Simulation summary

## Ta8InB2Te8 [Cm]
DFT (r2SCAN) results
magnetic moment: 0.00 μB/atom

## KNaGa2O4 [C2]
hybrid DFT (HSE06) results
magnetic moment: 0.00 μB/atom

## Ru3O3F8 [C2/c]
DFT (r2SCAN) results
magnetic moment: 0.00 μB/atom

## Sc2ReSi2 [Immm]
DFT (r2SCAN) results
magnetic moment: 0.00 μB/atom

## PaPd6Bi [P4/mmm]
DFT (r2SCAN) results
magnetic moment: 0.00 μB/atom

## IrY2LaN [Cmcm]
DFT (r2SCAN) results
magnetic moment: 0.00 μB/atom

## Ni2B [I4/mcm]
DFT (r2SCAN) results
magnetic moment: 0.00 μB/atom

## Li3FeO4 [I-43m]
r2SCAN+U results
magnetic moment: 0.00 μB/atom